DFT results

substitutional N at one S site next to a vacant S site in the same S plane of freestanding single-layer 2H-WS₂ | r2SCAN+rVV10 (remark: not checked against measurements) | neutral formation energy with elemental references N₂ gas and α-sulfur 4.72 eV
an adatom of Ag on free-standing monolayer 2H-WSe2 | HSE (remark: not checked against measurements) | neutral defect formation energy referenced to fcc Ag 2.12 eV
Ti_S defect in a free-standing 2H-MoS₂ monolayer | r2SCAN+rVV10 (remark: a lower bound, as the guest's own compounds aren't counted; not checked against measurements) | formation energy E_f of the neutral defect in the Mo-rich limit, relative to hcp Ti 1.27 eV | formation energy E_f of the neutral defect in the S-rich limit, relative to hcp Ti 2.65 eV